Simulation summary

DFT-r2SCAN run on AuCu5, film, in (10-10) orientation,, ~12 Å slab cut parallel to {11-20} of the hexagonal parent structure, with Zn occupying the outermost Cu sites finished: average DOS within approximately ±0.2 eV of the Fermi level = 0.361 states/eV per atom